Computed values

Q: What does r2SCAN give for Ca$_{2}$HfZrP$_{4}$ [P2/m]?
A: The electronic DOS in a window of about ±0.2 eV centered on the Fermi energy is 0.103 states/eV per atom.

Task: estimate the rMGGAC result for NbNi$_{2}$ [Cmcm] (remark: doubtful: the run may have ended in a false, metastable or unconverged electronic or spin state).
Answer: electronic DOS in a window of about ±0.2 eV centered on the Fermi energy 0.598 states/eV per atom

Task: estimate the HSE06 result for Ir$_{3}$InAl$_{2}$ [P4/mmm] (fixed Ni$_{3}$InAl$_{2}$ cell).
Answer: electronic DOS in a window of about ±0.2 eV centered on the Fermi energy 0.142 states/eV per atom

Task: estimate the SCAN result for Ge$_{5}$Si$_{2}$C [P3m1] (under uniaxial strain of +0.75% in the [11-20] direction).
Answer: electronic DOS in a window of about ±0.2 eV centered on the Fermi energy 0.064 states/eV per atom

Task: estimate the HSE06 result for anti-ThCr2Si2-type Gd$_{2}$BiO$_{2}$ (-1% (001) biaxial strain).
Answer: electronic DOS in a window of about ±0.2 eV centered on the Fermi energy 0.104 states/eV per atom, spin polarisation of the electronic states near the Fermi level -1.44 %, maximum spin magnetic moment on a single atom 6.929 μ_B, total energy per atom referenced to zero strain 2.395 meV atom⁻¹ and average in-plane stress (σ$_{xx}$ + σ$_{yy}$)/2 (tensile > 0) -1.871 GPa

Task: estimate the HISS result for La4SnSe3 [I4/mmm] (+0.8% uniaxial strain along [100]).
Answer: electronic DOS in a window of about ±0.2 eV centered on the Fermi energy 0.332 states/eV per atom, total energy per atom referenced to zero strain 0.901 meV atom⁻¹ and uniaxial stress (+ tensile, − compressive) 1.195 GPa

Task: estimate the r2SCAN+D3(BJ) result for CuMgO2 [Cmme] (uniaxial strain ∥ [010]: +1.5%).
Answer: electronic DOS in a window of about ±0.2 eV centered on the Fermi energy 0.256 states/eV per atom, total energy per atom referenced to zero strain 1.446 meV atom⁻¹ and uniaxial stress (+ tensile, − compressive) 3.257 GPa

Task: estimate the vdW-DF3-opt2 result for AuPt [Pmmn].
Answer: electronic DOS in a window of about ±0.2 eV centered on the Fermi energy 1.018 states/eV per atom and average v$_{F}$ 3.434 10⁵ m/s

Q: What does PBEsol give for NaRuO3 [R-3c]?
A: The electronic DOS in a window of about ±0.2 eV centered on the Fermi energy is 0.417 states/eV per atom and the maximum spin magnetic moment on a single atom is 0.909 μ_B.

Q: What does LDA give for Ti$_{2}$GaN [R-3m] ([1-100], [0001] shear strain component = +2.25%)?
A: The electronic DOS in a window of about ±0.2 eV centered on the Fermi energy is 0.408 states/eV per atom, the average v$_{F}$ is 3.366 10⁵ m/s, the total energy per atom referenced to zero strain is 2.208 meV atom⁻¹ and the stress in shear is 2.577 GPa.

Task: estimate the r2SCAN result for LaAgCuAl$_{3}$ [P-6m2] (fixed LaAgCuZn$_{3}$ cell).
Answer: electronic DOS in a window of about ±0.2 eV centered on the Fermi energy 0.251 states/eV per atom, polarization-averaged intraband plasma energy 4.347 eV, ω$_{p}$ (basal plane) 4.587 eV, intraband plasma energy for polarisation parallel to the c axis 3.821 eV, orientation-averaged ρλ product 19.57 10⁻¹⁶ Ω m² and basal-plane ρλ 17.36 10⁻¹⁶ Ω m²

Task: estimate the rSCAN result for ZrPtAg$_{2}$ [Cmcm] (fixed ZrPtPd$_{2}$ cell).
Answer: electronic DOS in a window of about ±0.2 eV centered on the Fermi energy 0.752 states/eV per atom

Task: estimate the r2SCAN result for O3-LiMoO$_{2}$.
Answer: electronic DOS in a window of about ±0.2 eV centered on the Fermi energy 0.238 states/eV per atom and average v$_{F}$ 6.727 10⁵ m/s

Q: What does LDA (VWN) give for BaLaSn$_{2}$O$_{6}$ [Fm-3m] (fixed BaLaAl$_{2}$O$_{6}$ cell) (remark: doubtful: the average over energy may be far from the value at the Fermi level itself, and can even change the other way)?
A: The electronic DOS in a window of about ±0.2 eV centered on the Fermi energy is 0.727 states/eV per atom.

Task: estimate the AM05 result for Sc$_{3}$S$_{2}$ [R-3m] ([11-20], [0001] shear strain component = +6.75%).
Answer: electronic DOS in a window of about ±0.2 eV centered on the Fermi energy 0.954 states/eV per atom

Q: What does mTASK give for SiP [P6$_{3}$/mmc]?
A: The electronic DOS in a window of about ±0.2 eV centered on the Fermi energy is 0.176 states/eV per atom and the average v$_{F}$ is 11.75 10⁵ m/s.

Q: What does rMS-RPBEl give for TiNb$_{2}$CN$_{2}$ [Amm2]?
A: The electronic DOS in a window of about ±0.2 eV centered on the Fermi energy is 0.692 states/eV per atom.

Q: What does r2SCAN give for ScRuP [P-62m]?
A: The electronic DOS in a window of about ±0.2 eV centered on the Fermi energy is 0.295 states/eV per atom.

Q: What does rVV10 give for HfZrPtSe$_{6}$ [P3m1] (+1% (0001) biaxial strain)?
A: The electronic DOS in a window of about ±0.2 eV centered on the Fermi energy is 0.106 states/eV per atom, the total energy per atom referenced to zero strain is 2.082 meV atom⁻¹ and the average in-plane stress (σ$_{xx}$ + σ$_{yy}$)/2 (tensile > 0) is 1.318 GPa.

Q: What does BLYP give for L12 TaRh$_{3}$?
A: The electronic DOS in a window of about ±0.2 eV centered on the Fermi energy is 0.630 states/eV per atom and the average v$_{F}$ is 4.819 10⁵ m/s.

Task: estimate the LDA result for ZrPdNiSn [F-43m].
Answer: electronic DOS in a window of about ±0.2 eV centered on the Fermi energy 0.526 states/eV per atom and average v$_{F}$ 4.149 10⁵ m/s

Task: estimate the PBEsol result for AuBiOSe [Cmme].
Answer: electronic DOS in a window of about ±0.2 eV centered on the Fermi energy 0.035 states/eV per atom, G$_{VRH}$ 29.55 GPa, Hill Young's modulus E$_{H}$ 79.63 GPa, ν$_{VRH}$ 0.347, polycrystalline longitudinal sound velocity 3.409 km/s and transverse acoustic velocity v$_{T}$ in polycrystalline form 1.649 km/s

Q: What does PBEsol give for Zr$_{4}$AuCu [Cmmm]?
A: The electronic DOS in a window of about ±0.2 eV centered on the Fermi energy is 0.625 states/eV per atom, the G$_{VRH}$ is 43.63 GPa, the Hill Young's modulus E$_{H}$ is 117.3 GPa, the polarization-averaged intraband plasma energy is 3.617 eV, the orientation-averaged ρλ product is 16.27 10⁻¹⁶ Ω m² and the ν$_{VRH}$ is 0.344.

Task: estimate the SCAN result for L12 AuCu$_{3}$ [Pm-3m].
Answer: electronic DOS in a window of about ±0.2 eV centered on the Fermi energy 0.247 states/eV per atom and average v$_{F}$ 8.937 10⁵ m/s